Formula  Symmetry  System  Method  Result
Co2FeNi2  R3m  +0.75% biaxial strain parallel to (0001)  DFT (r2SCAN)  electronic DOS in a window of about ±0.2 eV centered on the Fermi energy 1.004 states/eV per atom; near-E_F spin polarization -74.15 %; maximum site-projected spin moment 2.787 μ_B
Mn4Ni5Pt  C2/m  -  DFT-PBEsol  electronic DOS in a window of about ±0.2 eV centered on the Fermi energy 0.733 states/eV per atom; near-E_F spin polarization 9.11 %; maximum site-projected spin moment 3.375 μ_B
CdGaOY2  P4/mmm  -  WC  electronic DOS in a window of about ±0.2 eV centered on the Fermi energy 0.470 states/eV per atom
Hf5Rh4Sc  P4/mmm  -  DFT-PBEsol  electronic DOS in a window of about ±0.2 eV centered on the Fermi energy 0.948 states/eV per atom
AgIr2LiO6  R3  -  DFT-PBEsol  electronic DOS in a window of about ±0.2 eV centered on the Fermi energy 0.625 states/eV per atom
FeIn2S4  I-4  -1% biaxial strain parallel to (110)  DFT-PBEsol  electronic DOS in a window of about ±0.2 eV centered on the Fermi energy 0.521 states/eV per atom; near-E_F spin polarization -99.99 %; maximum site-projected spin moment 3.166 μ_B; strain energy E_s 1.144 meV per atom; average in-plane stress (σ_xx + σ_yy)/2 (tensile > 0) -0.732 GPa
CSi4Sn3  R3m  pressurized to 3 GPa  DFT (r2SCAN)  electronic DOS in a window of about ±0.2 eV centered on the Fermi energy 0.151 states/eV per atom
In3Te4  R-3m  +0.8% [1-100] uniaxial strain  HSE06+D3(BJ)  electronic DOS in a window of about ±0.2 eV centered on the Fermi energy 0.185 states/eV per atom